According to r²SCAN+D3(BJ), the (100) surface of CdVO3 [Pnma] (21.4 Å film) has an electron affinity (EA) of 3.5 eV.

At the rSCAN level, monoclinic ordered Rb$_2$Se$_{0.25}$S$_{0.25}$Te$_{0.5}$ [No. 10] (remark: doubtful: it includes the strain energy of another functional's geometry) shows a formation enthalpy of -1.2 eV atom⁻¹.